Calculations on an O atom (bonded to 4 In at 2.09 to 2.29 Å) in amorphous In-Ga-Zn-O (In:Ga:Zn = 2:1:1) (quenched, defect-free, sample ID 6) with LAK on r2SCAN geometries (remark: such values missed their lab check; a learned potential made the glass) yield a C_Q(¹⁷O) of -1.66 MHz. With HSE06 on r2SCAN geometries, we obtain for an O atom (bonded to 3 In and 1 Zn; 3.52 Å from the defect) at interstitial H (charge -1; as a hydroxyl; nearest metals Zn at 2.6 Å, Zn at 2.7 Å, In at 2.7 Å, Ga at 3.1 Å and Ga at 3.3 Å) in non-crystalline InGaZnO₄ (remark: such values missed their lab check; a learned potential made the glass; metals trap two of the electrons, and in HSE06 such forms are almost never as stable as charge +1; includes a lasting rearrangement of the glass) a C_Q(¹⁷O) of 2.16 MHz. With LAK on r2SCAN geometries, we obtain for an O atom (bonded to 2 In and 2 Ga; 3.72 Å from the defect) at interstitial H (charge +1; as a hydroxyl; nearest metals Ga at 2.4 Å, In at 2.6 Å, Ga at 2.9 Å, In at 3.0 Å and In at 3.2 Å) in amorphous InGaO_x (In/Ga = 1/1) (remark: such values missed their lab check; a learned potential made the glass; the sign means little, as η is near 1) a C_Q(¹⁷O) of -2.63 MHz. With DFT (r2SCAN), we obtain for an O atom (neighbours In at 2.07 Å (which has 6 O), In at 2.09 Å (5 O), In at 2.11 Å (5 O); 2.71 Å from the defect) at interstitial H (charge -1; as H on metal; nearest metals In at 2.0 Å, In at 2.0 Å, In at 2.6 Å, In at 2.8 Å and In at 3.4 Å) in amorphous In2O3 (remark: such values missed their lab check; a learned potential made the glass; usually not the lowest form at this charge) a C_Q(¹⁷O) of 4.58 MHz and a quadrupole asymmetry parameter η of 0.78. Calculations on an O atom (bonded to 1 Ga and 3 Zn; 2.80 Å from the defect) at interstitial H (charge -1; as H on metal; nearest metals Zn at 1.7 Å, In at 2.0 Å, Ga at 2.9 Å, Zn at 2.9 Å and Zn at 3.2 Å) in amorphous In-Ga-Zn-O (In:Ga:Zn = 3:1:2) with DFT (r2SCAN) (remark: such values missed their lab check; a learned potential made the glass; usually not the lowest form at this charge) yield a C_Q(¹⁷O) of -2.52 MHz and a quadrupole asymmetry parameter η of 0.83. Calculations on an O atom (bonded to 4 In at 2.12 to 2.29 Å) in amorphous In-Zn oxide (In:Zn = 5:1) (defect-free, quenched sample 1) with LAK on r2SCAN geometries (remark: such values missed their lab check; a learned potential made the glass) yield a C_Q(¹⁷O) of 2.00 MHz. With HSE06 on r2SCAN geometries, we obtain for an O atom (bonded to 3 Ga; 3.47 Å from the defect) at interstitial H (charge +1; as a hydroxyl; nearest metals Ga at 2.4 Å, Ga at 2.5 Å, Ga at 2.7 Å, Ga at 3.1 Å and Ga at 3.3 Å) in non-crystalline Ga₂O₃ (remark: such values missed their lab check; a learned potential made the glass; includes a lasting rearrangement of the glass) a C_Q(¹⁷O) of 7.13 MHz. With LAK on r2SCAN geometries, we obtain for an O atom (bonded to 4 Zn at 1.89 to 2.09 Å) in amorphous In-Ga-Zn-O (In:Ga:Zn = 5:1:6) (quenched, defect-free, sample ID 3) (remark: such values missed their lab check; a learned potential made the glass) a C_Q(¹⁷O) of -2.75 MHz.